Calculated properties

1. elementary step AlHCl* + * → AlH* + Cl* on Ir(111): rev-vdW-DF2 (remark: this method puts whole depositions too far uphill; a bond is so stretched that an adsorbate may be little more than its pieces) ΔE<sub>rxn</sub> (species adsorbed separately) 1.09 eV
2. the reaction Ni(tmeda)* → Ni(CH3N(CH3)CH2CHN(CH3)CH3)* + H* on Ni-terminated δ-Ni2Si(100) (axes b < a < c), tmeda: tetramethylethylenediamine: rev-vdW-DF2 (remark: this method puts whole depositions too far uphill) ΔE<sub>rxn</sub> (species adsorbed separately) 0.33 eV
3. amorphous InGaZnO4, reaction Zn-O + H2O → Zn-OH + H-O of one molecule with one Zn-O bond, at one 1.97 Å bond picked for a low transition state, with the attacked Zn bonded to 4 O, and the leaving O to 2 Zn and 2 In at angles of 84°, 113° and 166° to the bond: rev-vdW-DF2 on r2SCAN+rVV10 geometries (remark: the same calculation in r2SCAN+rVV10 missed its lab check on reaction energies; a learned potential made the glass; other bonds change too; the search is unsure in glasses with a metal; the attacked bond doesn't fully break) energy of the product minus that of the free molecule plus the empty glass -0.24 eV
4. Si(111), with one H on each top Si atom, etch step (*Si)GeH(OH)2 → *Si(OH) + GeH(OH)(g) (GeH(OH) leaving), 1.15 nm² cell: HSE06-D3(BJ)//r2SCAN+rVV10 with a ωB97M-V cluster correction (remark: r2SCAN+rVV10 missed its lab check on desorption) net energy change of the reaction ending in isolated products 1.05 eV
5. wurtzite-phase ZnO (10-10) surface without adsorbates, etch step HCl(g) → Cl (on 1 Zn) + H (on 1 O) (HCl splitting its H-Cl bond, starting over Zn and O), cell area 1.34 nm²: rev-vdW-DF2//r2SCAN+rVV10 (remark: not checked against measurements) ΔE<sub>rxn</sub> from isolated reactants to product -1.85 eV, energy of the same dissociation (from the separated reactants to its lowest product found, which may be bonded otherwise than in the equation) -1.98 eV
6. bare Mo(110), reaction Mo(CO)6 → Mo(CO)5* + CO* at a full inhibitor layer of pyridine (bound by pyridine → C5H4N* + ½ H2; 4.6 per nm²), less one molecule per cell,, 1.54 nm² cell: r2SCAN+rVV10 (remark: not checked against measurements) adsorbed-product state energy with respect to the isolated reactants -2.37 eV
7. 4H-SiC(0001), otherwise H-terminated, reaction BH3(g) → BH2* + H* (dissociative adsorption) at two neighbouring top atoms (bare Si and bare Si), 0.98 nm² supercell: RPBE//r2SCAN+rVV10 (remark: not checked against measurements; its electronic state is in doubt) energy of reaction, from isolated reactants to product -2.36 eV
8. surface reaction SiH<sub>2</sub>I<sub>2</sub>* → SiH<sub>2</sub>I* + I* on the Si-terminated PtSi(011) surface (axes b < a < c): rev-vdW-DF2 (remark: not checked against measurements) ΔE<sub>rxn</sub> (species adsorbed separately) -1.48 eV
9. SiCl<sub>3</sub>OC(CH<sub>3</sub>)(CHC(CH<sub>3</sub>)(O))* → SiCl<sub>2</sub>OC(CH<sub>3</sub>)(CHC(CH<sub>3</sub>)(O))* + Cl* on Si-terminated NiSi<sub>2</sub>(111): rev-vdW-DF2 (remark: not checked against measurements; a lower, chelated state may have been missed) ΔE<sub>rxn</sub> (species adsorbed separately) -0.99 eV
10. low-k organosilicate glass (SiCOH) with a 2:3 CH3:Si ratio (Si<sub>27</sub>C<sub>18</sub>O<sub>45</sub>H<sub>54</sub> supercell), reaction Si-CH3 + H2 → Si-H + CH4 of one molecule with one Si-CH3 bond, scission of a representative 1.84 Å bond, with 3 O and 1 C around the attacked silicon and 3 H and 1 Si around the leaving carbon, whose other bonds lie 110°, 110° and 111° from it: PBE0-D3(BJ) on r2SCAN+rVV10 geometries (remark: the same calculation in r2SCAN+rVV10 missed its lab check on reaction energies; the glass is a bond-switching model) ΔE<sub>rxn</sub> (vs. free molecule + empty glass, by-product removed to the gas phase, negative = favourable) -0.04 eV
11. a-SiO<sub>2</sub> (4.1 OH/nm²), reaction MoF6 → MoF5* + F* at a full inhibitor layer of bis(dimethylamino)dimethylsilane (bound by SiMe2(NMe2)2 + H* → SiC4H12N* + C2H7N; 2.1 per nm²), surface cell area 1.45 nm²: optB88-vdW//r2SCAN+rVV10 (remark: not checked against measurements; a product has no bond to the surface, and might desorb; one patch of a glass that a learned potential made; the slab has a lower form) adsorbed-product state energy with respect to the isolated reactants -0.88 eV
12. Ru(0001), with a full layer of H in fcc hollows, reaction aniline → C6H6N* + H* (by C-H scission), 1.01 nm² cell: optB88-vdW//r2SCAN+rVV10 (remark: not checked against measurements) reaction energy from the separated reactants to the adsorbed products, with the surface annealed 1.28 eV
13. surface reaction CH3CH2C(O)CCHCHCH(ads) + O(ads) → CH3CH2C(O)CCHCHC(ads) + OH(ads) on Co(0001): optB88-vdW//rev-vdW-DF2 (remark: not checked against measurements) ΔE<sub>rxn</sub> (species adsorbed separately) 0.21 eV
14. Mo(NH<sub>2</sub>)(HI)I_ads → Mo(NH<sub>2</sub>)I_ads + HI_ads on Mo<sub>2</sub>N(001) (β phase, Mo/N surface termination): RPBE//rev-vdW-DF2 (remark: this method puts whole depositions too far uphill; the program warned about an electronic state) ΔE<sub>rxn</sub> (species adsorbed separately) 0.06 eV
15. a-HfO<sub>2</sub> (6.7 OH/nm²), reaction MoCl5 → MoCl4* + Cl* at a full inhibitor layer of acetic acid (bound by AcOH + OH* → C2H3O2* + H2O; 6.7 per nm²), less one molecule per cell,, surface cell area 1.19 nm²: optB88-vdW//r2SCAN+rVV10 (remark: not checked against measurements; one patch of a glass that a learned potential made; other bonds change too) adsorbed-product state energy with respect to the isolated reactants 0.34 eV
16. reaction Al(C2H5)(EtCp)* → Al(EtCp)* + C2H5* on Al/Co-terminated CoAl(110): r2SCAN+rVV10//rev-vdW-DF2 (remark: this method puts whole depositions too far uphill; the program warned about an electronic state; the slab's lower magnetic state isn't used) ΔE<sub>rxn</sub> (species adsorbed separately) 0.31 eV